Au6AgIn3 (space group P21/m) by HSE → N(E) within ~0.4 eV of E_F 0.267 states/eV per atom
IrPt2Al4 (space group C2/m, #12) by GGA-PBEsol → N(E) within ~0.4 eV of E_F 0.151 states/eV per atom